formula & case & theory & remark & s-projected atomic spin population (PAW sphere) [electrons] & p component of the local spin magnetization in the PAW sphere [electrons] & d contribution to the atomic spin moment inside the PAW sphere [electrons] \\
\hline
low-density amorphous InGaZnO$_4$ (4.75 g/cm³) & Zn atom (neighbours O at 1.88, 1.91 and 1.96 Å; H at 1.57 Å; nearest metal Ga at 2.86 Å; 1.57 Å from the defect) at interstitial H (charge 0; as H on metal; nearest metals Zn at 1.6 Å, Ga at 3.5 Å, Ga at 4.1 Å, Ga at 4.2 Å and In at 4.4 Å) & LAK on r2SCAN geometries & a learned potential made the glass; this form is never the stable one in HSE06 & -0.014 & 0.020 & 0.153 \\